Computed values

Within r²SCAN, oxygen interstitial near the heterointerface of an amorphous Al2O3 film on amorphous InGaZn4O7 (in the amorphous InGaZn4O7 layer, 0.6 Å away from interface 2, 0 state bound to 1 In + 1 O + 1 Zn, -2 state to 1 Al + 2 In + 1 Zn) (remark: one site in one model; shallow levels aren't counted) is found to have a stable charge state at the VBM of amorphous InGaZn4O7 of 0.00 e and a defect charge state with the Fermi level at the conduction band edge of amorphous InGaZn4O7 of -2 e.
V_O with 2 N substituting for 2 adjacent O, near the amorphous HfO2/amorphous InGaZn4O7 interface (at a depth of 0.6 Å in amorphous InGaZn4O7 from interface 1) was studied in TASK (remark: one site in one model; shallow levels aren't counted; the defect moves or rebonds away from this site; includes a wider rearrangement of the stack), where its stable charge state at the VBM of amorphous InGaZn4O7 equals 2 e and its defect charge state with the Fermi level at the conduction band edge of amorphous InGaZn4O7 equals 0.00 e.